First-principles data

## Ga3N2P in R32, rhombohedral
HSE12s results
remark: doubtful
reciprocal of the direction-averaged inverse hole effective mass: 1.910 m_0

## Li12As2BiP in Imm2, -3.6% uniaxial strain along [010]
r2SCAN results
lattice parameter a: 4.421 angstrom
b-axis lattice constant: 15.21 angstrom
cell length c: 7.671 angstrom
mass density: 3.046 g/cm³
mean NN distance: 2.500 angstrom
minimum first-shell coordination distance d_min of Bi: 2.651 angstrom

## Ni7PtSn8 in P-3m1, trigonal, uniaxial strain ∥ [1-100]: -0.75%
PBEsol results
calculated bandgap energy: 0.00 eV

## InAsS3Se in P1, on the lattice of InPS3Se
PET-OMat-S (machine-learned potential) results
bulk modulus K: 16 GPa

## BaCaO6Sn2 in R32, rhombohedral
HSE06 results
enthalpy of formation: -2.27 eV atom⁻¹

## CSe2 in Pa-3, cubic, under an applied pressure of 6 GPa
DD-r2SCANH results
calculated bandgap energy: 2.67 eV

## Pb2CdSnS4 in R-3m
PET-OMAD-S (machine-learned potential) results
mean atomic volume: 23.6 A^3/atom

## Al3As7In2Sb2 in R3m, rhombohedral
WC results
DOS within ~0.4 eV of EF: 0.324 states/eV per atom

## InLa3Ru in Fmmm, orthorhombic
PBEsol results
DOS within ~0.2 eV of EF: 0.797 states/eV per atom

## Ag2Ba2O2Se2Zn in I4/mmm, tetragonal
PBEsol results
elastic stiffness c13: 48.79 GPa
elastic stiffness c33: 80.77 GPa
elastic stiffness c44: 39.76 GPa
Hill-averaged Poisson ratio: 0.284
aggregate compressional wave velocity VP: 4.094 km s⁻¹
isotropic aggregate VS: 2.249 km s⁻¹

## AlCu3GaHf2Ni in P3m1, trigonal, biaxial ε∥ = +2.25%, (0001) plane
vdW-DF-C09 results
calculated bandgap energy: 0.00 eV

## F6PtTa in C2/m, monoclinic
BEEF-vdW results
remark: doubtful: it includes the strain energy of another functional's geometry
enthalpy of formation: -2.33 eV atom⁻¹

## SnPt3S4Se4 in P3m1, at 1 GPa
r2SCAN+D3(BJ) results
lattice parameter a: 3.660 angstrom
cell length c: 21.08 angstrom
mass density: 7.796 g/cm³
mean NN distance: 2.492 angstrom

## Ga2GeMgN4 in Pmm2, orthorhombic
AK13 results
conduction-band effective mass: 0.25 m_0

## AuF5Pb in P-1, triclinic
HSE06 results
Debye temperature from elastic constants: 136.0 K

## BaCl6Si in Fm-3m, cubic
PBEsol results
mean atomic volume: 35.4 A^3/atom

## Hf4Zr2CoBi2 in Amm2
PBEsol results
enthalpy of formation: -0.37 eV atom⁻¹

## BrOSb in P4/nmm, tetragonal, +4.5% biaxial strain in (001), no Poisson relaxation
HSE06+D3 results
calculated bandgap energy: 2.12 eV

## Al7CdSr2 in P-4m2, tetragonal
HSE06 results
calculated bandgap energy: 0.00 eV

## AlAu2GaSe4 in I-4, tetragonal
HSE06 results
calculated bandgap energy: 0.76 eV

## CuEuFS in P4/nmm, tetragonal, uniaxial strain ∥ [001]: +1%
PBEsol+SOC results
max. atomic spin moment ms: 6.580 Bohr magnetons
largest magnitude of the atomic orbital moment μL: 0.112 Bohr magnetons

## FeO6Sc2V in R3, rhombohedral, biaxial ε∥ = -1.6%, (0001) plane
PBEsol results
remark: doubtful
DOS within ~0.2 eV of EF: 0.371 states/eV per atom
spin polarization P close to the Fermi level: -100 %
max. atomic spin moment ms: 3.418 Bohr magnetons
strain energy: 6.104 meV/atom
average in-plane stress (σxx + σyy)/2 (tensile > 0): -5.916 GPa

## Cu9GeIn2 in P4/mmm, tetragonal
MACE-MPA-0 (machine-learned potential) results
bulk modulus K: 114 GPa

## Bi4SiTe7 in P-3m1, trigonal, biaxial ε∥ = +1.5%, (0001) plane
LC-ωPBE results
calculated bandgap energy: 4.54 eV

## MnO6RaTe in P312, trigonal, under an applied pressure of 2 GPa
DD-r2SCANH results
calculated bandgap energy: 4.66 eV

## Ru2WZn in P4/mmm, tetragonal
WC results
elastic stiffness c13: 199.4 GPa
elastic stiffness c33: 342.1 GPa
elastic stiffness c44: 121.2 GPa
Hill-averaged Poisson ratio: 0.338
aggregate compressional wave velocity VP: 5.354 km s⁻¹
isotropic aggregate VS: 2.648 km s⁻¹

## CuPdTi4 in I422, tetragonal
r2SCAN results
mean atomic volume: 16.0 A^3/atom

## Heusler CuNi2Sn, uniaxial strain ∥ [110]: +2%
rev-vdW-DF2 results
DOS within ~0.2 eV of EF: 0.549 states/eV per atom
⟨vF⟩: 6.089 10⁵ m/s

## Co2HfIn2Ir2Zr in P-4m2, tetragonal
r2SCAN results
minimum optical phonon frequency ω_min at the Γ point (imaginary modes negative): 85.35 1/cm

## CuMo8 in I4/mmm, tetragonal, uniaxial strain ∥ [110]: +1%
MS0 results
mean atomic volume: 15.2 A^3/atom

## BrC3N in P21/m, monoclinic
r2SCAN+D3(BJ) results
mean atomic volume: 18.4 A^3/atom

## Y4CPb2 in I4/mmm
SevenNet-l3i5 (machine-learned potential) results
enthalpy of formation: -0.59 eV atom⁻¹